With DFT-LDA, we obtain for rhombohedral perovskite KNbO3 (uniaxial strain ε = +2% along [0001]) a theoretical bandgap energy of 2.43 eV.